Calculated properties

Calculations on cubic In4SbP3 [P-43m, #215] ((001) plane strained biaxially by +2.4%) with LDA yield an E_strain of 7.290 meV per atom and an average in-plane stress (σxx + σyy)/2 (tensile > 0) of 1.821 GPa. With SevenNet-l3i5 (machine-learned potential), we obtain for rhombohedral Ga2Al3N5 [R3m, #160] ([11-20], [1-100] shear strain component = +1.5%) an E_strain of 0.948 meV per atom and a tangential stress of 1.833 GPa. Calculations on GeSi2N4 [P21/m] (-3.6% biaxial strain in the (001) plane) with GGA-PBEsol (remark: doubtful) yield an E_strain of 40.58 meV per atom. Calculations on A15 V3Pt ((110) plane strained biaxially by -1.5%) with SevenNet-0 (machine-learned potential) yield an E_strain of -3.253 meV per atom and an average in-plane stress (σxx + σyy)/2 (tensile > 0) of -1.281 GPa. Calculations on hexagonal YAgO2 [P63/mmc, #194] (+3.6% (0001) biaxial strain, out-of-plane dimension fixed) with PET-OMAD-S+D3(BJ) (machine-learned potential) yield an E_strain of 29.10 meV per atom and an average in-plane stress (σxx + σyy)/2 (tensile > 0) of 7.581 GPa. Calculations on orthorhombic Cd2Zn6SeS5Te2 [Cmm2, #35] (+2% (001) biaxial strain, out-of-plane dimension fixed) with GGA-PBE yield an E_strain of 6.378 meV per atom and an average in-plane stress (σxx + σyy)/2 (tensile > 0) of 2.224 GPa. Calculations on tetragonal PZT 50/50 [P4mm, #99] ((001) plane strained biaxially by +2.4%) with r2SCAN+rVV10 yield an E_strain of 9.695 meV per atom and an average in-plane stress (σxx + σyy)/2 (tensile > 0) of 4.924 GPa. Calculations on hexagonal Pt2Si3 [P63/mmc, #194] ((0001) plane strained biaxially by -1.6%) with MACE-MPA-0 (machine-learned potential) yield an E_strain of 7.086 meV per atom and an average in-plane stress (σxx + σyy)/2 (tensile > 0) of -4.434 GPa. Calculations on orthorhombic Zr3CN2 [Immm, #71] ([001], [010] shear strain component = +3.6%) with MACE-MPA-0 (machine-learned potential) yield an E_strain of 7.521 meV per atom and a tangential stress of 5.338 GPa. With GGA-PBE, we obtain for orthorhombic Pd3Nb2Se8 [Pbam, #55] (-3.6% (010) biaxial strain, out-of-plane dimension fixed) an E_strain of 14.61 meV per atom and an average in-plane stress (σxx + σyy)/2 (tensile > 0) of -2.906 GPa. Calculations on a 2D sheet of HfTiSe2Te2 (εxx = +1.5%, other strain components zero, x ∥ shortest lattice vector) with GGA-PBE yield an E_strain of 0.994 meV per atom and a uniaxial stress (tension positive) of 0.745 N/m. Calculations on trigonal lanthanum lutetium oxide [P3m1, #156] ((0001) plane strained biaxially by +1.5%) with PBE+D3(BJ) yield an E_strain of 5.169 meV per atom and an average in-plane stress (σxx + σyy)/2 (tensile > 0) of 3.726 GPa. With SevenNet-l3i5 (machine-learned potential), we obtain for HfSnO4 [P2/c] (-3.6% biaxial strain in the (010) plane, other dimensions held) an E_strain of 41.76 meV per atom and an average in-plane stress (σxx + σyy)/2 (tensile > 0) of -14.02 GPa. With BLYP, we obtain for 4H-germanium ((0001) plane strained biaxially by +2%) an E_strain of 7.365 meV per atom and an average in-plane stress (σxx + σyy)/2 (tensile > 0) of 2.240 GPa. Calculations on a 2D sheet of WMoSe4 (in-plane strain: +2%, biaxial) with Stillinger-Weber (force field) yield an E_strain of 11.16 meV per atom and an average in-plane stress σ2D (+ tensile, − compressive) of 2.699 N/m. With PET-OMat-S (machine-learned potential), we obtain for CdO [F-43m] (-1.5% biaxial strain in the (001) plane) an E_strain of 1.260 meV per atom and an average in-plane stress (σxx + σyy)/2 (tensile > 0) of -0.822 GPa.